DFT results

## Mo4S3Se2Te3 (Cm), antimony-on-tellurium substitution (SbTe) (site 3 of 3), 1-in-6 replacement
optB88-vdW results
remark: doubtful: it includes the strain energy of another functional's geometry
substitutional energy: 1.02 eV